DFT results

Calculations on wurtzite-structure ZnO with 12.5% cation-site occupancy by gallium and 6.25% charge-compensating metal-site vacancies (σ = 0, single SQS configuration, Zn39Ga6O48) with r2SCAN meta-GGA (remark: not checked against measurements) yield a static permittivity perpendicular to c (at fixed strain) of 8.61 and a static permittivity along c (at fixed strain) of 9.85.
Calculations on wurtzite Zn0.67Mg0.33O with In on 4.17% of the cation sites and compensating vacancies on 2.08% of the cation sites (stress-free, one quasi-random Zn29Mg16In2O48 cell) with DFT-LDA (remark: not checked against measurements) yield a static permittivity perpendicular to c (at fixed strain) of 7.69 and a static permittivity along c (at fixed strain) of 9.75.